First-principles data

Ba<sub>4</sub>SiGe<sub>3</sub> [Cm]
functional: r²SCAN+D3(BJ)+SOC
DOS within ~0.2 eV of E<sub>F</sub>: 0.283 states/eV per atom

Sc<sub>4</sub>ZrFe<sub>5</sub> [P4/mmm]
functional: r²SCAN+rVV10
remark: doubtful: the cell's symmetry or starting geometry may have kept it from a lower structure
DOS within ~0.2 eV of E<sub>F</sub>: 1.325 states/eV per atom

TaRhCoPt [Pmmm], -1% uniaxial strain parallel to [001]
functional: LDA
DOS within ~0.2 eV of E<sub>F</sub>: 0.729 states/eV per atom
average electron speed at the Fermi level: 2.929 10⁵ m/s
spin polarisation in the vicinity of the Fermi level: -1.45 %
maximum atom-resolved spin moment: 0.232 Bohr magnetons
ΔE vs. the undeformed cell: 1.390 meV/atom
uniaxial stress σ (positive in tension): -3.156 GPa

Cu6InSn2 [C2/m]
functional: PBEsol
DOS within ~0.2 eV of E<sub>F</sub>: 0.307 states/eV per atom

Ba<sub>2</sub>Cu<sub>4</sub>Sn<sub>3</sub>Bi [P-4m2], (100) plane strained biaxially by -1%
functional: HSE06
remark: doubtful
DOS within ~0.2 eV of E<sub>F</sub>: 0.449 states/eV per atom

TiAl<sub>8</sub> [I4/mmm]
functional: rev-vdW-DF2
DOS within ~0.2 eV of E<sub>F</sub>: 0.559 states/eV per atom

Sc2FeAl4Sn2 [I4/mmm]
functional: r2SCAN
DOS within ~0.2 eV of E<sub>F</sub>: 0.287 states/eV per atom
polycrystalline shear modulus in the Voigt-Reuss-Hill approximation: 48.87 GPa
Young's modulus E in the Hill approximation: 124.2 GPa
second-order elastic constant C<sub>11</sub>: 183.2 GPa
second-order elastic constant C<sub>12</sub>: 42.08 GPa
second-order elastic constant C<sub>13</sub>: 44.78 GPa

MgCd2Hg2Te5 [C2/m], at 4 GPa
functional: r2SCAN
DOS within ~0.2 eV of E<sub>F</sub>: 0.391 states/eV per atom

ZrAlFe<sub>2</sub>Ir<sub>2</sub>Ga<sub>2</sub> [P-4m2]
functional: PBEsol
DOS within ~0.2 eV of E<sub>F</sub>: 0.460 states/eV per atom

Ca<sub>2</sub>La<sub>2</sub>Pd<sub>2</sub>CuAg [Cm], pressure: 1.5 GPa
functional: rev-vdW-DF2
DOS within ~0.2 eV of E<sub>F</sub>: 0.679 states/eV per atom

AgTl5 [P4/mmm], on the lattice of AgIn5
functional: PBEsol
DOS within ~0.2 eV of E<sub>F</sub>: 0.438 states/eV per atom

PuZn<sub>2</sub> [Fd-3m]
functional: PBEsol
DOS within ~0.2 eV of E<sub>F</sub>: 1.766 states/eV per atom
spin polarisation in the vicinity of the Fermi level: 70.39 %
polycrystalline shear modulus in the Voigt-Reuss-Hill approximation: 36.04 GPa
Young's modulus E in the Hill approximation: 94.00 GPa
second-order elastic constant C<sub>11</sub>: 151.4 GPa
second-order elastic constant C<sub>12</sub>: 44.21 GPa

Ca<sub>2</sub>Rh [Fm-3m]
functional: PBEsol
DOS within ~0.2 eV of E<sub>F</sub>: 0.789 states/eV per atom
average electron speed at the Fermi level: 3.888 10⁵ m/s

La<sub>5</sub>CoSn [P4/mmm], (001) plane strained biaxially by -1.2%
functional: PBEsol
DOS within ~0.2 eV of E<sub>F</sub>: 1.213 states/eV per atom
ΔE vs. the undeformed cell: 2.201 meV/atom
mean in-plane stress σ<sub>∥</sub> (positive = tensile): -0.973 GPa

Mo<sub>4</sub>AlGeC<sub>2</sub> [P-6m2], (10-10) plane strained biaxially by +2.4%
functional: HSEsol
DOS within ~0.2 eV of E<sub>F</sub>: 0.444 states/eV per atom
ΔE vs. the undeformed cell: 19.58 meV/atom
mean in-plane stress σ<sub>∥</sub> (positive = tensile): 9.642 GPa

RuCo<sub>4</sub> [I4/m]
functional: BEEF-vdW
DOS within ~0.2 eV of E<sub>F</sub>: 1.529 states/eV per atom
spin polarisation in the vicinity of the Fermi level: -13.58 %
maximum atom-resolved spin moment: 1.105 Bohr magnetons

La<sub>4</sub>Au<sub>3</sub>Ge [Pmm2]
functional: r²SCAN+SOC
DOS within ~0.2 eV of E<sub>F</sub>: 0.832 states/eV per atom

La<sub>2</sub>CrCu<sub>3</sub>P<sub>4</sub> [P-4m2], constrained to the La<sub>2</sub>CrIr<sub>3</sub>P<sub>4</sub> lattice
functional: LDA+SOC
remark: doubtful
DOS within ~0.2 eV of E<sub>F</sub>: 0.551 states/eV per atom

CaAg [Pm-3m]
functional: LDA
DOS within ~0.2 eV of E<sub>F</sub>: 0.705 states/eV per atom
average electron speed at the Fermi level: 6.559 10⁵ m/s
polycrystalline shear modulus in the Voigt-Reuss-Hill approximation: 21.36 GPa
Young's modulus E in the Hill approximation: 56.03 GPa
second-order elastic constant C<sub>11</sub>: 69.95 GPa
second-order elastic constant C<sub>12</sub>: 39.34 GPa

gamma-TiAl, -1% uniaxial strain parallel to [001]
functional: SCAN+rVV10
DOS within ~0.2 eV of E<sub>F</sub>: 0.765 states/eV per atom
average electron speed at the Fermi level: 4.148 10⁵ m/s
ΔE vs. the undeformed cell: 0.916 meV/atom
uniaxial stress σ (positive in tension): -1.771 GPa

TiSnTaS<sub>6</sub> [R3]
functional: TASK
DOS within ~0.2 eV of E<sub>F</sub>: 0.194 states/eV per atom

LiS [F-43m]
functional: r²SCAN+D3(BJ)
DOS within ~0.2 eV of E<sub>F</sub>: 1.447 states/eV per atom
average electron speed at the Fermi level: 2.782 10⁵ m/s
total-energy difference E − E_P63/mmc: 731.5 meV/atom

Ta5Nb [P-3m1]
functional: BEEF-vdW
remark: doubtful
DOS within ~0.2 eV of E<sub>F</sub>: 1.317 states/eV per atom

Zr<sub>6</sub>GaP<sub>2</sub> [P-62m]
functional: MVS
DOS within ~0.2 eV of E<sub>F</sub>: 0.265 states/eV per atom

HfPdAgAl [F-43m]
functional: LDA
DOS within ~0.2 eV of E<sub>F</sub>: 0.389 states/eV per atom
average electron speed at the Fermi level: 5.256 10⁵ m/s

6R-TaSe<sub>2</sub> [R3m], pressure: 4.5 GPa
functional: OFR2
DOS within ~0.2 eV of E<sub>F</sub>: 0.571 states/eV per atom

CoPdNiSi<sub>6</sub> [P3m1]
functional: vdW-DF-cx
DOS within ~0.2 eV of E<sub>F</sub>: 0.214 states/eV per atom

CrAg<sub>2</sub> [Cmcm], constrained to the CrPt<sub>2</sub> lattice
functional: PBEsol
DOS within ~0.2 eV of E<sub>F</sub>: 0.709 states/eV per atom
spin polarisation in the vicinity of the Fermi level: 35.66 %
maximum atom-resolved spin moment: 3.336 Bohr magnetons

Ti<sub>3</sub>Mo<sub>2</sub>C<sub>2</sub>N<sub>3</sub> [R3m], pressure: 16 GPa
functional: WC
DOS within ~0.2 eV of E<sub>F</sub>: 0.416 states/eV per atom

ErFeC<sub>2</sub> [Amm2]
functional: HSE03
DOS within ~0.2 eV of E<sub>F</sub>: 0.281 states/eV per atom
spin polarisation in the vicinity of the Fermi level: -31.59 %
maximum atom-resolved spin moment: 2.970 Bohr magnetons

InAl<sub>3</sub>N<sub>3</sub>Sb [Cm]
functional: WC
DOS within ~0.2 eV of E<sub>F</sub>: 0.235 states/eV per atom

ScMn2Ga4 [I4/mmm]
functional: WC
DOS within ~0.2 eV of E<sub>F</sub>: 0.624 states/eV per atom
spin polarisation in the vicinity of the Fermi level: -1.35 %
maximum atom-resolved spin moment: 2.425 Bohr magnetons